Q: What does PBEsol give for Mn2SnPb3 (space group Fmm2) (+1.2% biaxial strain in the (001) plane)?
A: The largest Mn–ligand distance in the first coordination shell is 2.936 Å and the out-of-plane strain ε_⊥ for the (001) orientation is -0.601 %.

Q: What does PET-MAD-S 1.6 (machine-learned potential) give for Cd2Zn2Se3Te (space group C2)?
A: The bulk modulus B is 50 GPa.

Q: What does r2SCAN give for Ag4Bi3SbO4S4 (space group I4mm)?
A: The V/N is 18 A^3/atom.

Q: What does r2SCAN+rVV10 give for TaW6Co (space group P4/mmm) (on the lattice of TaW6Mo)?
A: The calculated energy gap is 0.0 eV.